Computed values

HSE06 predicts that Fe on the B site in zincblende BN (minimum-energy configuration at every charge state) (remark: not checked against measurements) has a (−/0) CTL above the VBM of 3.22 eV, a pressure coefficient of the energy separation from the VBM up to the (0/-1) level of 3 meV/GPa and a pressure coefficient of the depth of the (0/-1) charge transition level below the conduction band edge of 0 meV/GPa. HSE06 gives interstitial N in beta-Ga₂O₃ (total magnetic moment 1 μB for q = +4 and 0 μB for q = +3) (remark: the same atoms are lower as another defect) a (3+/4+) CTL above the VBM of 0.45 eV and a (3+/4+) CTL below the CBM of 3.76 eV. r2SCAN predicts that a-Ga-Zn-O (Ga:Zn = 1:5) containing an O_i defect (peroxo species when q = 0, r(O–Zn) = 2.03, 2.04, 2.06 Å and, for the partner atom, r(O′–Zn) = 1.93, 2.10 Å) (remark: a learned potential made the glass; not checked against measurements, and a related check on crystals missed; one site in one model) has a (2−/0) CTL above the VBM of 0.67 eV. dielectric-dependent range-separated hybrid r²SCAN gives Fe_Mo defect in a free-standing 2H-MoS₂ monolayer (remark: its spin or shape changed in this method; such values missed their lab check) a (+/2+) CTL above the VBM of -0.04 eV, a (+/2+) CTL below the CBM of 2.79 eV and a defect level ε(+2/+1) with respect to the vacuum level of -6.70 eV. r2SCAN predicts that B on the C site paired with F on the C site in 4H-SiC (minimum-energy configuration at every charge state) (remark: its two charges lie on unlike sites or axes; not checked against measurements) has a (0/2+) CTL above the VBM of 1.06 eV, a pressure coefficient of the energy separation from the VBM up to the (+2/0) level of -1 meV/GPa and a pressure coefficient of the depth of the (+2/0) charge transition level below the conduction band edge of 3 meV/GPa. r2SCAN gives P on the N site paired with interstitial F in wurtzite GaN (space group P6₃mc) (minimum-energy configuration at every charge state) (remark: not checked against measurements) a (−/+) CTL above the VBM of 0.89 eV, a pressure coefficient of the energy separation from the VBM up to the (+1/-1) level of 1 meV/GPa and a pressure coefficient of the depth of the (+1/-1) charge transition level below the conduction band edge of 35 meV/GPa. DD-r²SCAN gives a native N interstitial in beta-Si₃N₄ (N↑ − N↓ equivalent to 1 μB at q = -2 and 0 μB at q = -3, higher-lying local minimum at q = -2) (remark: one charge is never the lowest (negative U); an unsure charge correction) a (3−/2−) CTL above the VBM of 2.67 eV and a (3−/2−) CTL below the CBM of 4.28 eV. G0W0@r²SCAN + r²SCAN relaxation energies predicts that As on the Zr site in ZrO₂ (space group Pca2₁) (remark: the host's gap may be too narrow; not converged with the cell's size; not checked against measurements) has a (−/+) CTL above the VBM of 2.53 eV.